[HSE12+SOC] cubic HgPtVLi (#216), at the lattice parameters of LiVPtZn: theoretical band gap = 0.8 eV
[HSE06+D3(BJ)] rhombohedral C3H12GaN (#160) (remark: doubtful): mean electron mass = 2.70 electron masses